Computed values

1. Pt3AgAuCu2 [No. 1]: HISS (remark: doubtful: it includes the strain energy of another functional's geometry) energy of mixing from Pt3Ag2Cu2 and Pt3Au2Cu2 in the C2/m structure -3.109 meV/atom
2. Pt6Ag3AuCu4 [No. 1]: HSE06 hybrid DFT (remark: doubtful: it includes the strain energy of another functional's geometry) energy of mixing from Pt3Ag2Cu2 and Pt3Au2Cu2 in the C2/m structure -2.202 meV/atom